Calculated properties

Q: What does r2SCAN+rVV10 give for CdIn4Sb4Se in R3m?
A: The vibrational contribution to the free energy at 50 K is 20 meV/atom, the vibrational contribution to the free energy at 100 K is 12 meV/atom, the vibrational contribution to the free energy at 200 K is -17 meV/atom, the vibrational contribution to the free energy at 298 K is -57 meV/atom, the vibrational contribution to the free energy at 600 K is -226 meV/atom and the vibrational contribution to the free energy at 1000 K is -509 meV/atom.

Task: estimate the r²SCAN result for Ti2Ni2InSb in I-42d, No. 122.
Answer: vibrational contribution to the free energy at 50 K 36 meV/atom, vibrational contribution to the free energy at 100 K 33 meV/atom, vibrational contribution to the free energy at 200 K 18 meV/atom, vibrational contribution to the free energy at 298 K -7 meV/atom, vibrational contribution to the free energy at 600 K -127 meV/atom and vibrational contribution to the free energy at 1000 K -346 meV/atom

Task: estimate the r²SCAN result for Pr2ZrS5 in Pnma, No. 62.
Answer: vibrational contribution to the free energy at 50 K 36 meV/atom, vibrational contribution to the free energy at 100 K 34 meV/atom, vibrational contribution to the free energy at 200 K 18 meV/atom, vibrational contribution to the free energy at 298 K -8 meV/atom, vibrational contribution to the free energy at 600 K -131 meV/atom and vibrational contribution to the free energy at 1000 K -352 meV/atom

Task: estimate the r2SCAN+U result for Ni2FeNbO6 in R3, No. 146.
Answer: vibrational contribution to the free energy at 50 K 66 meV/atom, vibrational contribution to the free energy at 100 K 65 meV/atom, vibrational contribution to the free energy at 200 K 58 meV/atom, vibrational contribution to the free energy at 298 K 43 meV/atom, vibrational contribution to the free energy at 600 K -39 meV/atom and vibrational contribution to the free energy at 1000 K -203 meV/atom